Computed values

Crystal	Symmetry	System	Method	Result
antiperovskite CuCo3N	-	-	DFT-r2SCAN	lowest optical phonon frequency at Γ (imaginary shown as negative) 163.8 1/cm
AlIn4PSb4	#160	-	PET-MAD-S 1.6 (machine-learned potential)	lowest optical phonon frequency at Γ (imaginary shown as negative) 28.32 1/cm
CaTeO4	#13	-	DFT-PBEsol	lowest optical phonon frequency at Γ (imaginary shown as negative) 89.99 1/cm; one-third of the trace of the high-frequency dielectric tensor 3.901; static refractive index n(0) averaged over directions 1.975
In2Ru3Ta	#123	-	HISS	lowest optical phonon frequency at Γ (imaginary shown as negative) 89.84 1/cm
Sc3GeSe2	#71	-3% uniaxial deformation along [100]	MACE-MPA-0 (machine-learned potential)	lowest optical phonon frequency at Γ (imaginary shown as negative) 91.58 1/cm
HfCa2OS3	#71	-	DFT-PBEsol	lowest optical phonon frequency at Γ (imaginary shown as negative) -152.6 1/cm; one-third of the trace of the high-frequency dielectric tensor 6.483; static refractive index n(0) averaged over directions 2.546
Cu2V3	#139	under 9 GPa	DFT-r2SCAN	lowest optical phonon frequency at Γ (imaginary shown as negative) 158.6 1/cm
Al6Ir2CoTi3	#65	under 20 GPa	DFT-HSE06	lowest optical phonon frequency at Γ (imaginary shown as negative) 129.6 1/cm